S<sub>Se</sub> (site 2 of 2) in Ba<sub>4</sub>Se<sub>2</sub>IBr [No. 10] (1-in-8 replacement) was studied in r2SCAN, where its density of states within about 0.4 eV of the Fermi level equals 0.443 states/eV per atom. Within PBEsol, I<sub>Cl</sub> in RbBr<sub>2</sub>Cl [No. 2] (1-in-6 replacement) is found to have a substitution energy of 0.34 eV. Within HSE06, a neutral In-on-Al antisite (site 1 of 2) in InAlSb2 [R3m] (32-atom cell) is found to have a computed widest gap near the Fermi level of 1.024 eV and a computed gap between filled and empty levels of 1.024 eV. Within HSE06, Sn substituting for Si (site 3 of 3) in SrSiO3 [P-1] (1 in 6) is found to have a computed widest gap near the Fermi level of 4.949 eV and a computed gap between filled and empty levels of 4.949 eV.